DFT results

* Ca4Mn4Sn3Ge (calcium manganese tin germanide) (I4mm, no. 107): DFT-PBEsol (remark: not the ground state; without LO-TO splitting) highest-frequency Γ mode without LO–TO splitting 229 cm-1
* ScInSe2O6F2 (Pm): DFT (r2SCAN) minimum optical phonon frequency ω_min at the Γ point (imaginary modes negative) 59.99 cm-1, direction-averaged optical dielectric constant 3.157, directionally averaged long-wavelength refractive index 1.777
* Ba-Cd-Pt-In compound BaCdPt2In (F222, no. 22): AM05 D(E) averaged from about 0.2 eV below to about 0.2 eV above EF 0.464 states/eV per atom
* CaYCuAg (F-43m): rev-vdW-DF2 enthalpy of formation -0.23 eV atom⁻¹
* anhydrite (CaSO4) (Cmcm): MN15 computed band gap 9.83 eV
* Zr2CoSi2 (zirconium cobalt silicide) (C2/m, no. 12), uniaxial strain ∥ [010]: +0.8%: MS-PBEl computed band gap 0.00 eV
* SrCaPd2Si2 (P4mm): PET-OMat-S (machine-learned potential) enthalpy of formation -0.65 eV atom⁻¹
* KLuIn2Br6 (potassium lutetium indium bromide) (R3, no. 146): DFT-PBEsol C13 11.20 GPa, C33 11.58 GPa, C44 5.43 GPa, ν_VRH 0.395, longitudinal sound velocity vl (polycrystalline) 2.038 km/s, polycrystalline shear wave velocity 0.849 km/s